Calculated properties

Al₄Ga₂Pt₃ (#164); r2SCAN; energy of formation: -0.86 eV/atom